Within r²SCAN, a manganese-on-copper substitution (Mn$_{\mathrm{Cu}}$) (4-fold site) in mcbirneyite (V$_2$Cu$_3$O$_8$) (1 in 6) is found to have a substitution energy of -2.67 eV.
Within PBEsol, a molybdenum-on-niobium substitution (Mo$_{\mathrm{Nb}}$) in NbTa$_2$Sb (#131) (1 in 8) is found to have a substitution energy of 0.27 eV.